Simulation summary

hydrogenated amorphous silicon carbide (SiC:H) with 42% H (modelled as Si40C44H60), one triplet O2 molecule, at one cell's lowest site, centred 2.24 Å from the nearest atom of the undisturbed glass, closest contact O to H 2.42 Å
functional: r2SCAN on r2SCAN+rVV10 geometries
remark: not checked against measurements; the glass is a bond-switching model; the search can miss sites where the gas takes an electron or reacts
solution energy E_sol (gas-phase reference, negative = bound): 0.10 eV

Σ9 (111)/(-1-15)[1-10] asymmetric tilt grain boundary in bcc Ta
functional: RPBE
remark: not checked against measurements; may depend on the cell's size
ideal work of separation: 3.78 J m-2

wurtzite-type AlN with magnesium substituted on 25% and tantalum on 12.5% of the cation sites, (0001) film at +2% biaxial strain, one quasi-random Al30Mg12Ta6N48 cell, single domain
functional: DFT (r2SCAN)
remark: not checked against measurements
piezoelectric modulus e33: 2.67 C/m2
piezoelectric modulus e31: -0.43 C/m2
piezoelectric modulus e15: -0.12 C/m2
effective e31 of a clamped film: -2.09 C/m2

the reaction AlCl2I* → AlClI* + Cl* on Al-terminated Al3Ta(110)
functional: RPBE//rev-vdW-DF2
remark: this method puts whole depositions too far uphill
ΔE_rxn (species adsorbed separately): 0.34 eV

loss of one H atom from adsorbed CH4 to the Ru(10-11) surface, leaving CH3* and H*
functional: non-spin-polarized r2SCAN+rVV10//rev-vdW-DF2 in VASP
remark: the same calculation in rev-vdW-DF2 missed its lab check; these minima needn't be the lowest
E_a,fwd (from the adjacent pre-TS minimum): 0.572 eV
reverse barrier height measured from the first local minimum past the saddle point: 1.325 eV

amorphous InGaZnO4 of low density (5.53 g/cm³), O atom (bonded to 3 In and 1 Zn; 3.23 Å from the defect) at an O vacancy (charge +2; the missing O was bonded to 2 In and 1 Zn; nearest metals In at 2.2 Å, In at 2.4 Å, Zn at 2.6 Å, Zn at 3.7 Å and Zn at 3.7 Å)
functional: DFT (r2SCAN)
remark: such values missed their lab check; a learned potential made the glass
C_Q(¹⁷O): -1.16 MHz
EFG asymmetry parameter η: 0.50

wurtzite GaN with Er on 41.7% of the cation sites, stress-free, one quasi-random Ga28Er20N48 cell
functional: hybrid DFT (HSE06)
remark: the same calculation in r2SCAN+rVV10 missed its lab check
in-plane optical dielectric constant (perpendicular to c): 5.60
optical dielectric constant along the c-axis: 5.69

aqueous reaction HF + H16GeSi9 (SMILES [SiH2]1[SiH]2[SiH2][SiH]3[SiH2][SiH]1[SiH2][SiH]([SiH2]2)[GeH2]3) → H17FGeSi9 (SMILES [F][GeH2][SiH]1[SiH2][SiH]2[SiH2][SiH2][SiH2][SiH]([SiH2]2)[SiH2]1), undissociated molecules at 1 mol/L in pure water, no explicit solvent
functional: r2SCAN-D4/SMD//B3LYP-D4
remark: checked against only a few measurements; the continuum hydrates HF too weakly
reaction Gibbs energy Δ_rG at 25 °C: 15.9 kJ/mol

4-atom Rh cluster on the bare m-HfO2(-111) surface, lowest form found, unreacted with the surface
functional: HSE06+D3(BJ)//r2SCAN+rVV10
remark: the same calculation in r2SCAN+rVV10 missed its lab check
binding energy per atom relative to free atoms (positive = bound): 3.17 eV
fragmentation energy into adsorbed clusters of 2 and 2 atoms: 0.89 eV

Cl-loss channel forming LaClI⁻ in DEA to gaseous LaCl2I
functional: r2SCAN-D4//ωB97X-D3(BJ)
remark: not checked against measurements
minimum energy thermochemically required for the reaction at 0 K: 3.95 eV

InMe3 adsorbed on AlN(0001), with NH2 on three in four of the top Al atoms and NH3 on the rest, coverage 1.00 per nm², intact
functional: HSE06-D3//r2SCAN+rVV10
remark: not checked against measurements; the slab has an unscreened polarization field
adsorption energy, negative when adsorption is favourable: -0.92 eV

gas-phase reaction AlMe2(O2CH) → AlMe2 + O2CH
functional: a collision-limit estimate on PBE0-D3(BJ)
remark: not checked against measurements
log10 of the upper limit to the high-pressure-limit rate constant (s⁻¹) at 200 °C: -41.3
log10 of the upper limit to the high-pressure-limit rate constant (s⁻¹) at 300 °C: -30.6
log10 of the upper limit to the high-pressure-limit rate constant (s⁻¹) at 400 °C: -23.2

TaRhTe4 [Pmn2_1], r2SCAN structure, axes a < b < c
functional: r2SCAN+SOC + Boltzmann transport with a constant mean free path
remark: the same calculation in r2SCAN missed its lab check; without dispersion, so weakly bound layers or chains may lie too far apart; its Fermi surface is small, so slight doping could change this greatly; so anisotropic that a polycrystal's value can lie far from the mean
apparent carrier concentration from the magnitude of the mean Hall coefficient at 295 K: 0.0286 ×10²² cm⁻³
Hall-effect mobility at 295 K per nm of carrier mean free path: 7.87 cm²/Vs

Zr–N bond cleavage in Zr(OH)3-NHZr(OH)3 (a cluster model of an oxidized zirconium nitride surface) by OH⁻ in aqueous solution, 3 further explicit waters, etchant at 1 mol/L, hydrolysis
functional: LC-ωPBE-D3(BJ)/SMD//B3LYP-D4
remark: this method missed its lab check; includes the metal's uptake of water; the metal may hold too few waters; forms with a further bridge, which can be much lower, were left out
ΔG(separated reactants → reactant complex) at 25 °C: -151.9 kJ/mol
product-complex free energy at 25 °C, referenced to the free reactants: -183.0 kJ/mol

one Sn atom on free-standing nanoporous graphene with a pore made by removing one carbon hexagon, its 6 rim atoms replaced by N
functional: HSE06+rVV10 on r2SCAN+rVV10 geometries
remark: the same calculation in r2SCAN+rVV10 missed its lab check
E_bind at the most favourable binding site, free-atom reference, positive when bound: 4.51 eV
energy at the most stable site relative to an adatom on the pristine sheet: -4.05 eV

perovskite-phase CaTiO3 with Y occupying 6 of the Ca sites and Al occupying 6 of the Ti sites in 8 formula units, one quasi-random cell, stress-free, space group Pm, pseudocubic axes a ≤ b ≤ c
functional: r2SCAN+rVV10
remark: not checked against measurements; the perovskite cell's tilts and polarity may come from its cation order; includes local shifts around the defects
average polar displacement of Ti along a: 0.000 Å
average polar displacement of Ti along b: 0.045 Å
polar displacement parallel to c averaged over titanium sites: 0.035 Å
ionic polarization calculated from formal charges: 1.1 μC cm⁻²

the gas-phase dissociative ionization e⁻ + IrOBr4 → IrBr4 + O⁺ + 2 e⁻
functional: CCSD(T)//ωB97X-D3(BJ)
remark: not checked against measurements; some of this molecule's thresholds have a large triples correction; a ground state's spin is unsure
minimum energy thermochemically required for the reaction at 0 K: 16.67 eV

amorphous multicomponent oxide with In, Ga and Zn cations in a mole ratio of 4:2:3, Ga atom (bonded to 4 O; 3.26 Å from the defect) at interstitial H (charge -1; as a hydroxyl; nearest metals Zn at 2.4 Å, Ga at 2.5 Å, Zn at 3.0 Å, In at 3.2 Å and Ga at 3.3 Å)
functional: DFT (r2SCAN)
remark: such values missed their lab check; a learned potential made the glass; it may ionize in a larger cell; metals trap two of the electrons, and in HSE06 such forms are almost never as stable as charge +1; includes a lasting rearrangement of the glass
⁷¹Ga NMR quadrupolar coupling parameter C_Q: 17.5 MHz
EFG asymmetry parameter η: 0.37

reaction Ti(N(CH3)2)2Cl2(g) + 7 AlH3(N(CH3)3)(g) → Al3Ti(s) + 2 AlH2(N(CH3)2)(g) + 2 AlH2Cl(g) + 7 N(CH3)3(g) + 13/2 H2(g)
functional: ωB97M(2) with measured sublimation enthalpies and rev-vdW-DF2's formation energy of the solid
remark: the same calculation in ωB97M-V missed its lab check
enthalpy of reaction at 298 K: 3.02 eV

Hf(NMe2)4 adsorbed on hydroxylated anatase TiO2(001), with 4.7 terminal OH per nm², coverage 0.78 per nm², intact
functional: RPA@PBEsol//r2SCAN+rVV10
remark: not checked against measurements; the real surface's reconstruction is left out; at best metastable, as a reacted form is lower in r2SCAN+rVV10
adsorption energy, negative when adsorption is favourable: -1.88 eV

As in place of one Rh atom 1.8 Å below the Rh(100) surface
functional: rev-vdW-DF2
signed vertical distance of As above the clean slab's top atoms: -1.74 Å
shift of As from its lattice site: 0.08 Å
d_min(As–Rh): 2.58 Å
Bader charge of the arsenic atom: 0.29 e
maximum displacement of the host atoms: 0.02 Å

amorphous multicomponent oxide with In, Ga and Zn cations in a mole ratio of 1:3:6, H atom (neighbours Ga at 1.67 Å (which has 3 O), Zn at 1.77 Å (3 O); nearest O at 2.66 and 2.71 Å) at an O vacancy holding one H (charge -1; as H on metal; the missing O was bonded to 1 In, 1 Ga and 2 Zn; nearest metals Ga at 1.9 Å, Zn at 2.0 Å, Zn at 2.3 Å, In at 2.9 Å and Zn at 3.5 Å)
functional: DFT (r2SCAN)
remark: such values missed their lab check, which had only other elements; a learned potential made the glass; it may ionize in a larger cell; metals trap two of the electrons, and in HSE06 such forms are almost never as stable as charge +1
nuclear quadrupole coupling constant C_Q of ²H: 0.055 MHz
EFG asymmetry parameter η: 0.56

bare GaAs (110) substrate, surface Ga atom (bonded to 3 As, and to N of the adsorbate; 0.1 Å below the adsorbate-free surface's top heavy atom; one of 2 alike) beside the adsorbed product of the step Hf(NMe2)4 → Hf(NMe2)3* + NMe2*, coverage 0.74 per nm²
functional: r2SCAN ΔSCF on r2SCAN+rVV10 geometries
remark: its lab check passed, but had no case like this; the product may have lower forms
E_B(Ga 2p3/2) − E_B(substrate Ga 2p3/2): -0.22 eV
initial-state contribution to the substrate-referenced gallium 2p3/2 binding-energy shift: -0.55 eV
final-state contribution to the Ga 2p3/2 core-level shift relative to the substrate peak: 0.33 eV

F-loss channel forming TiFCl⁻ in DEA to gaseous TiF2Cl
functional: PBE0-D3(BJ)//ωB97X-D3(BJ)
remark: not checked against measurements; a ground state's spin is unsure
minimum energy thermochemically required for the reaction at 0 K: 5.11 eV

gas-phase reaction Cu(hfac)2(OMe2) → Cu(hfac)2 + Me2O, hfac: hexafluoroacetylacetonato
functional: a collision-limit estimate on PBE0-D3(BJ)
remark: not checked against measurements; at the collision or kT/h limit
log10 of the upper limit to the high-pressure-limit rate constant (s⁻¹) at 300 °C: 13.1

TMS-functionalized α-cristobalite SiO2(101) with 2.4 O-TMS and 2.4 OH per nm², O atom (in O4Ru; bonded to Ru, and to C of the surface) of reacted RuO4 (turned into CH3O4Ru (with CH3 from the slab, on Si)), coverage 0.61 per nm²
functional: HSE06 ΔSCF on r2SCAN+rVV10 geometries
remark: not checked against measurements; one of several forms of this termination; other products may be lower; less sure, as electrons probably drifted into a level that the hole pulls down
O 1s XPS chemical shift referenced to the O atom bonded to Ru in the free RuO4 molecule: -1.95 eV

moly disilicide (MoSi2) [I4/mmm], C11b structure, in shear on (001) along [110], other stresses relaxed
functional: DFT (r2SCAN)
minimum eigenvalue of the acoustic tensor at 21% shear strain: 51.5 GPa

SiO2 film on the Si(111) substrate, Si atom (bonded to 3 O at 1.61 to 1.66 Å and 1 Si at 2.55 Å; 1.4 Å from the defect's centre; 2.8 Å into the amorphous SiO2 from the interface) at an O vacancy (charge 0; 3.8 Å into the amorphous SiO2 from the interface) in a stack
functional: PBEsol ΔSCF on HSE06 geometries
remark: atoms' shifts narrowly missed their lab check; one small model of the interface; the frozen core made Si's shifts 12% too large in test molecules
Si 2p binding energy shift with respect to the same atom without the defect: -0.51 eV
Si 2p chemical shift due to initial-state effects, relative to the same atom in the defect-free system: 0.04 eV
final-state (screening) contribution to the Si 2p binding energy shift relative to the same atom in the defect-free structure: -0.55 eV

[GeF3(OH)3]2- + HF = [GeF4(OH)2]2- + H2O (aqueous)
functional: r2SCAN-D4/SMD//B3LYP-D4 with no outer waters
remark: not checked against measurements, and ωB97M-V/SMD's mean absolute error on binding constants is 8.1 log units
log10 equilibrium constant (25 °C): 10.1

T-phase (P42/nmc) Hf0.5Zr0.5O2 (110) film with 12 layers of metal ions and vacuum on both sides, indexed on a 3.6 × 3.6 × 5.2 Å cell, Hf and Zr in alternate planes, bare
functional: r2SCAN on r2SCAN+rVV10 geometries
remark: not checked against measurements
total energy of the corresponding bulk phase relative to the bulk m-phase (P21/c): 114.1 meV per cation

otherwise H-covered 4H-SiC(000-1) with bilayer steps, reaction CH3* → CH2* + H* (decomposition of an adsorbed fragment; the group's H moves to a surface Si atom that is two bonds from its site) at two neighbouring atoms of a step's edge (Si-CH3 and bare Si), 2.62 nm² cell
functional: HSE06-D3(BJ)//r2SCAN+rVV10
remark: not checked against measurements
net energy change on reaction, ΔE: 0.50 eV

the gas-phase dissociative ionization e⁻ + GeFBr2 → GeFBr⁺ + Br + 2 e⁻
functional: PBE0-D3(BJ)//ωB97X-D3(BJ)
remark: not checked against measurements
minimum energy thermochemically required for the reaction at 0 K: 11.73 eV